First-principles data

GaP (gallium phosphide)
functional: GGA-PBE
static dielectric constant: 12.9
experimental value: static permittivity 11.1 (cubic)